Calculated properties

DFT (r2SCAN) gives W incorporated on the Ga sublattice in ordered Ga0.25Al0.75P (#215) (an ordered alloy) (remark: this charge state isn't settled) a closest tungsten–phosphorus distance, charge state 0 of 2.38 Å and an off-center displacement of W (charge state 0) of 0.01 Å.